Crystal  Symmetry  System  Theory  Remark  Result
wurtzite AlN with Zn on 8.33% of the cation sites and Ti on 8.33% of the cation sites  -  (0001) film at +3% biaxial strain, one quasi-random Al40Zn4Ti4N48 cell, uniform polarization reversal through the layered hexagonal structure  GGA-PBEsol  the same calculation in r2SCAN+rVV10 missed its lab check; real films switch at far lower fields  intrinsic switching field from the maximum slope of the energy path, forward 15.1 MV/cm; ideal coercive field from the steepest point of the switching energy profile, backward 14.6 MV/cm
β-Si₃N₄  P6₃/m, no. 176  Tc-on-Si substitution (TcSi), overall spin moment 1 μB when the defect charge is 0, 0 μB when it is -1  r²SCAN  such barriers missed their lab check, and real ones can be far lower  classical electron capture barrier at charge 0 from the configuration coordinate diagram 1.24 eV; Marcus barrier for conduction-band electron capture by the 0 charge state 1.19 eV; activation barrier for capture of a hole at charge -1, Marcus model 1.54 eV
transition state of the gas-phase protolysis Ti(CH3)2Cp2 + HCl → Ti(CH3)2CpCl + CpH  -  on the singlet potential energy surface  ωB97X-D3(BJ)  -  bond-forming H···C distance 1.20 Å; H–C Mayer bond order (forming bond) 0.62
decomposition of adsorbed N(CH₃)₂ to adsorbed CH₃NCH₂ and adsorbed H on silicon-terminated TaSi₂(10-12) with 11.8 preadsorbed silicon atoms per square nanometer  -  slab cell with a surface area of 1.53 nm²  harmonic transition-state theory on optB88-vdW//rev-vdW-DF2  the same calculation in rev-vdW-DF2 missed its lab check on clean surfaces' barriers  log10 of the forward rate coefficient in s⁻¹ at 200 °C -0.9; log10 of the forward rate coefficient in s⁻¹ at 300 °C 1.4; log10 of the forward rate coefficient in s⁻¹ at 400 °C 3.1; log10 k_b (s⁻¹ per site, unit coverages) at 300 °C -0.6